C14 zirconium dialuminide in P6₃/mmc; OFR2; density: 4.62 g/cm³; vs expt.: density = 4.56 g/cm³ (C14, MgZn2 type Laves phase, calculated from X-ray cell)
Fe₃MnTi₂Si₂ in R3m; r²SCAN; density: 6.82 g/cm³; energy above competing phases: 57 meV/atom; cohesive energy: 4.95 eV/atom; states at Fermi level: 0.51 per eV per atom
W₇PaYCa₂₃O₄₈ in P1̄; r2SCANh; density: 5.27 g/cm³; energy above competing phases: 25 meV/atom
BiBa₂O₄ in I4/mmm; r²SCAN; density: 7.02 g/cm³; energy above competing phases: 6 meV/atom; states at Fermi level: 0.11 per eV per atom
Sn₂Ca₈Te₉ in R3̄m; r²SCAN; density: 4.43 g/cm³; energy above competing phases: 34 meV/atom; cohesive energy: 3.91 eV/atom
CdBi₂O₆ in P321; r²SCAN; density: 8.32 g/cm³; energy above competing phases: 37 meV/atom; cohesive energy: 3.51 eV/atom
silver tetrachloroaluminate in Cmmm; r²SCAN; density: 3.35 g/cm³; energy above competing phases: 102 meV/atom; cohesive energy: 3.27 eV/atom
hexagonal promethium(III) oxide; r²SCAN; density: 7.48 g/cm³; energy above competing phases: 12 meV/atom; vs expt.: density = 7.49 g/cm³ (A-form (hexagonal))
4H-indium(III) nitride; r²SCAN; density: 6.86 g/cm³; energy above competing phases: 7 meV/atom; cohesive energy: 3.69 eV/atom; vs expt.: InN (wurtzite, P63mc): density = 6810 kg/m³ (300 K), cohesive energy = 3.99 eV per atom
AlB2-type scandium diboride; r²SCAN; density: 3.67 g/cm³; cohesive energy: 6.37 eV/atom; states at Fermi level: 0.283 per eV per atom; vs expt.: density = 3.67 g/cm³ (AlB2 type, 298 K)
niobium digermanide in Pnma; r²SCAN; density: 7.75 g/cm³; cohesive energy: 4.98 eV/atom; states at Fermi level: 0.506 per eV per atom; vs expt.: NbGe2 (CrSi2 type, P6222): density = 8.295 g/cm³ (X-ray density)
Sc2Hf2GeSi2Se in Cmcm; r²SCAN; density: 7.46 g/cm³; energy above competing phases: 55 meV/atom; cohesive energy: 5.65 eV/atom; states at Fermi level: 0.43 per eV per atom
Ti₂AuAg₃Tl₄Te₈ in P222; r2SCAN+rVV10; density: 7.26 g/cm³; energy above competing phases: 20 meV/atom; cohesive energy: 3.34 eV/atom
In₂BiO₂F₅ in Pnma; r2SCAN+rVV10; density: 7.27 g/cm³; energy above competing phases: 52 meV/atom; cohesive energy: 4.23 eV/atom
NaSc7V7O28(ClO4) in Fmm2; HSE; density: 3.62 g/cm³; energy above competing phases: 58 meV/atom
W₄V₂O₁₇ in P2/m; r²SCAN; density: 5.70 g/cm³; energy above competing phases: 81 meV/atom; cohesive energy: 6.17 eV/atom
ZnMg₃O₄ in Pm3̄m; r²SCAN; density: 4.46 g/cm³; energy above competing phases: 22 meV/atom; cohesive energy: 4.86 eV/atom
Sn₁₅AcLaBa₁₅O₄₈ in P1; B3LYP; density: 6.95 g/cm³; energy above competing phases: 29 meV/atom
Ti6O7 in P43212; r²SCAN; density: 4.55 g/cm³; cohesive energy: 6.50 eV/atom
BaAc4NiS4 in Cmcm; GGA-PBEsol; density: 7.38 g/cm³; energy above competing phases: 43 meV/atom; states at Fermi level: 0.55 per eV per atom
Cs₂Sb₃As₃Te in P1̄; r2SCAN+rVV10; density: 4.61 g/cm³; energy above competing phases: 98 meV/atom; cohesive energy: 2.75 eV/atom
BC₁₉N₄ in Cm; r2SCAN+U+rVV10; density: 2.32 g/cm³; energy above competing phases: 69 meV/atom; states at Fermi level: 0.05 per eV per atom
Al₁₂Ga₄As₁₅Te in I4̄3m; r²SCAN; density: 4.14 g/cm³; energy above competing phases: 46 meV/atom; cohesive energy: 3.65 eV/atom; states at Fermi level: 0.18 per eV per atom
Sn₃FeMn₂ in Cmmm; r²SCAN; density: 7.47 g/cm³; energy above competing phases: 18 meV/atom; cohesive energy: 3.50 eV/atom; states at Fermi level: 0.38 per eV per atom